{"formula": "In3Al2N5", "sg": "I-4m2", "xc": "PET-OMAD-S (machine-learned potential)", "volume [Å^3/atom]": 13.3}
{"formula": "Al4Ni2ScCa", "sg": "Amm2", "xc": "MACE-MPA-0 (machine-learned potential)", "modulus of rigidity (Hill average) [GPa]": 52.11, "polycrystalline Young's modulus (Hill) [GPa]": 128.0, "Poisson's ratio (Voigt–Reuss–Hill average)": 0.228, "polycrystalline longitudinal sound velocity [km s⁻¹]": 6.231, "transverse sound velocity v_t of the polycrystalline aggregate [km s⁻¹]": 3.700, "Debye temperature derived from elastic moduli [K]": 475.1}
{"formula": "Be2Cd2MgTe5", "sg": "I-4m2", "xc": "PBEsol", "conduction-band effective mass [m_e]": 0.15}
{"formula": "BiTeF", "sg": "P3m1", "case": "+0.8% uniaxial strain along [11-20]", "xc": "SevenNet-0+D3(BJ) (machine-learned potential)", "remark": "doubtful: it relaxed to a cell whose proportions differ from the given one's by over 8%", "lowest ω_opt(Γ) (< 0 if imaginary) [1/cm]": 80.38}